DFT results

C15H15FN4O2S2 (space group P-1) | r2SCAN+rVV10 | average C Bader charge 0.38 e | average H Bader charge 0.08 e | average O Bader charge -1.14 e | average N Bader charge -1.03 e | average S Bader charge 0.09 e | average F Bader charge -0.69 e
ordered PbBr0.5Cl1.5 (space group P3m1) | r2SCAN+rVV10 | average Pb Bader charge 1.30 e | average Br Bader charge -0.59 e | average Cl Bader charge -0.67 e
YRhGe3 (space group I4mm) | DFT (r2SCAN) | average Y Bader charge 1.76 e | average Rh Bader charge -1.03 e | average Ge Bader charge -0.24 e
La6Ge2PSe3 (space group C2/m) | r2SCAN+rVV10 | average La Bader charge 1.62 e | average Ge Bader charge -1.85 e | average P Bader charge -1.80 e | average Se Bader charge -1.39 e
CaCoAs2 (space group P4/nmm) | DFT (r2SCAN) | average Ca Bader charge 1.40 e | average Co Bader charge 0.06 e | average As Bader charge -0.73 e
SrCuScTe2Se (space group Cmcm) | r2SCAN+rVV10 | average Sr Bader charge 1.49 e | average Cu Bader charge 0.25 e | average Sc Bader charge 1.73 e | average Te Bader charge -1.13 e | average Se Bader charge -1.19 e
ordered CdTe0.75Se0.25 (space group P-43m) | r2SCAN+rVV10 | average Cd Bader charge 0.66 e | average Te Bader charge -0.61 e | average Se Bader charge -0.81 e
La2InSn5 (space group Pbam) | DFT (r2SCAN) | average La Bader charge 1.33 e | average In Bader charge -0.21 e | average Sn Bader charge -0.49 e
Nb4W3Mo4 (space group C2/m) | DFT (r2SCAN) | average Nb Bader charge 0.57 e | average W Bader charge -0.49 e | average Mo Bader charge -0.20 e
YZrCo4 (space group F-43m) | DFT (r2SCAN) | average Y Bader charge 1.46 e | average Zr Bader charge 1.35 e | average Co Bader charge -0.70 e
ordered BaPd3Sb0.5As0.5 (space group R-3m) | DFT (r2SCAN) | average Ba Bader charge 1.36 e | average Pd Bader charge -0.45 e | average Sb Bader charge 0.11 e | average As Bader charge -0.13 e
TaV2Sn (space group P4/mmm) | DFT (r2SCAN) | average Ta Bader charge -0.01 e | average V Bader charge 0.46 e | average Sn Bader charge -0.91 e